Computed values

Br₄Cl₃TeV₃ (space group P1) by r2SCAN+U+rVV10 -> in-plane me* 14 mₑ, conduction-band density-of-states effective mass 9.4 mₑ, effective density of states at the conduction band edge at 300 K 7.2e+20 cm⁻³, energy distance to the next-lowest conduction band with the same spin orientation 0.08 eV, absolute energy difference between the majority- and minority-spin conduction band edges 1.30 eV, hole effective mass 6.2 mₑ